WSe2, tungsten recoil atom, 2H phase, Se coordination 6, 150 atoms, 0 K, r2SCAN+rVV10 a and c, Miller-Bravais recoil direction [1 -0.71 -0.29 -0.73], 24° from the nearest bond, impact parameter 1.0 Å relative to the Se atom 2.3 Å ahead, one trajectory, recoil energy 27.1 eV
functional: RPBE on r2SCAN geometries
remark: not checked against measurements
trajectory's peak potential energy above that of the defect-free crystal: 20.09 eV

MgO [Fm-3m], magnesium recoil atom, 74 eV PKA bonded to 6 O, 184-atom supercell, 0 K, recoil along [-1 0.09 0.76], 37° from the direction to a bonded neighbor, impact parameter 0.5 Å relative to the Mg atom 2.9 Å ahead, single trajectory
functional: r2SCAN molecular dynamics
potential energy relative to the perfect crystal at 33.83 fs: 33.04 eV

AlF3, aluminum recoil atom, α-AlF3 structure, bonded to 6 F, 176-atom supercell at 0 K, recoil about 3° from [10-10] and 40° from the nearest bond direction, passing 1.1 Å from the F atom 1.4 Å ahead, single trajectory at a 81 eV recoil
functional: DFT (r2SCAN)
remark: not checked against measurements
trajectory's peak potential energy above that of the defect-free crystal: 50.32 eV

AlAs [F-43m], arsenic recoil atom, single 14.3 eV recoil event, 4 Al nearest neighbours, 144-atom supercell at 0 K, initial velocity ~3° from [111] and 68° from the vector to one of those neighbours, aimed to miss the Al atom 4.2 Å ahead by 2.1 Å
functional: RPBE on r2SCAN geometries
remark: not checked against measurements
trajectory's peak potential energy above that of the defect-free crystal: 11.11 eV

Al2O3, aluminum recoil atom, corundum lattice, primary knock-on atom with 6 bonds to O, 190-atom simulation cell at 0 K, initial velocity along [0.22 -0.47 0.25 1], 41° off the direction of a bond partner, impact parameter 0.7 Å for the Al atom 2.6 Å ahead, one run at a recoil energy of 39.1 eV
functional: PBEsol on r2SCAN geometries
remark: not checked against measurements
trajectory's peak potential energy above that of the defect-free crystal: 24.74 eV

GaN [P63mc], recoiling Ga atom, wurtzite structure, bonded to 4 N, 192-atom cell at 0 K, kicked about 3° off [0001], 3° from pointing at a bonded neighbour, on a line that passes 0.1 Å from the N atom 1.9 Å ahead, one trajectory after a recoil of 42.8 eV
functional: HSE06 on r2SCAN geometries
remark: not checked against measurements
trajectory's peak potential energy above that of the defect-free crystal: 33.79 eV

WS2, sulfur recoil atom, 2H phase, W coordination 3, 150 atoms, 0 K, r2SCAN+rVV10 a and c, Miller-Bravais recoil direction [-0.18 -0.82 1 0.12], 50° from the nearest bond, impact parameter 0.8 Å relative to the W atom 3.9 Å ahead, one trajectory, recoil energy 11.9 eV
functional: RPBE on r2SCAN geometries
remark: not checked against measurements
trajectory's peak potential energy above that of the defect-free crystal: 9.55 eV

InGaAs2, indium recoil atom, single 10.9 eV PKA trajectory in CuAu-ordered zinc blende, 144-atom cell, T = 0 K, struck atom bonded to 4 As, kicked about 3° off [111] and 2° from the nearest bond, line passing 0.1 Å from the As atom 2.6 Å ahead
functional: r2SCAN molecular dynamics
potential energy relative to the perfect crystal at 834.62 fs: 7.17 eV

BN [F-43m], recoiling B atom, bonded to 4 N, 184-atom cell at 0 K, kicked along [0.27 -0.77 1], 48° from pointing at a bonded neighbour, on a line that passes 0.6 Å from the B atom 2.5 Å ahead, one trajectory after a recoil of 117 eV
functional: HSE06 on r2SCAN geometries
remark: not checked against measurements
trajectory's peak potential energy above that of the defect-free crystal: 84.16 eV

Si2N2O, silicon recoil atom, sinoite structure, c < b < a, PKA with 3 N and 1 O nearest neighbours, 200 atoms at 0 K, launch direction about 3° from a bond, pointing toward that neighbour, 3° from the closest bond, 97° from c, closest pass 0.1 Å to the O atom 1.6 Å ahead, a single trajectory at a recoil energy of 32.6 eV
functional: PBEsol on r2SCAN geometries
remark: not checked against measurements
trajectory's peak potential energy above that of the defect-free crystal: 23.33 eV

Sb2Te3, recoiling Te atom, tetradymite structure, bonded to 6 Sb, 140-atom cell at 0 K, at r2SCAN+rVV10's lattice, kicked along [-0.35 1 -0.65 0.03], 36° from pointing at a bonded neighbour, on a line that passes 0.9 Å from the Te atom 4.2 Å ahead, one trajectory after a recoil of 10.9 eV
functional: RPBE on r2SCAN geometries
remark: not checked against measurements
trajectory's peak potential energy above that of the defect-free crystal: 7.35 eV

MoS2, molybdenum recoil atom, 2H phase, S coordination 6, 150 atoms, 0 K, r2SCAN+rVV10 a and c, Miller-Bravais recoil direction [0.69 0.31 -1 -0.51], 31° from the nearest bond, impact parameter 1.2 Å relative to the S atom 2.1 Å ahead, one trajectory, recoil energy 22.6 eV
functional: RPBE on r2SCAN geometries
remark: not checked against measurements
trajectory's peak potential energy above that of the defect-free crystal: 16.91 eV

SiO2, silicon recoil atom, α-quartz type, PKA coordinated by 4 O, 180-atom supercell, 0 K, recoil direction [-0.06 -0.94 1 0.29], 48° from the direction to a bonded neighbor, impact parameter 1.2 Å with the O atom 1.1 Å ahead, PKA energy 35.7 eV, single trajectory
functional: PBEsol on r2SCAN geometries
remark: not checked against measurements
trajectory's peak potential energy above that of the defect-free crystal: 26.99 eV

AlSb [F-43m], aluminum recoil atom, 15.7 eV PKA bonded to 4 Sb, 144-atom supercell, 0 K, recoil along [1 1 0.17], 28° from the direction to a bonded neighbor, impact parameter 0.5 Å relative to the Al atom 4.3 Å ahead, single trajectory
functional: RPBE on r2SCAN geometries
remark: not checked against measurements
trajectory's peak potential energy above that of the defect-free crystal: 11.79 eV

HfO2, recoiling Hf atom, monoclinic baddeleyite structure, axes a < b < c, β = 99°, bonded to 7 O, 192-atom cell at 0 K, kicked about 3° off [-100], 46° from pointing at a bonded neighbour, on a line that passes 0.9 Å from the O atom 3.4 Å ahead, one trajectory after a recoil of 46.9 eV
functional: r2SCAN molecular dynamics
potential energy relative to the perfect crystal at 9.21 fs: 4.21 eV
potential energy relative to the perfect crystal at 12.42 fs: 6.42 eV
potential energy relative to the perfect crystal at 19.13 fs: 9.11 eV
potential energy relative to the perfect crystal at 28.17 fs: 13.67 eV
potential energy relative to the perfect crystal at 40.76 fs: 14.96 eV
potential energy relative to the perfect crystal at 61.93 fs: 24.41 eV

InGaZnO4, recoiling O atom, layered, Ga/Zn-ordered structure, axes b < a < c, bonded to 1 Ga and 3 In, 182-atom cell at 0 K, kicked along [1 -0.25 -0.31], 65° from pointing at a bonded neighbour, on a line that passes 0.7 Å from the O atom 4.5 Å ahead, one trajectory after a recoil of 13.1 eV
functional: HSE06 on r2SCAN geometries
remark: not checked against measurements; may be off, as a trajectory didn't conserve energy well; may depend on the k-points and the cell's size
trajectory's peak potential energy above that of the defect-free crystal: 10.79 eV

GaP [F-43m], gallium recoil atom, struck atom bonded to 4 P, 14.3 eV transferred, single event, 144 atoms per cell, 0 K, initial momentum ~3° off [110] and 38° off the direction to a bonded atom, Ga lying 3.9 Å downrange at a lateral offset of 0.2 Å
functional: DFT (r2SCAN)
remark: not checked against measurements
trajectory's peak potential energy above that of the defect-free crystal: 10.60 eV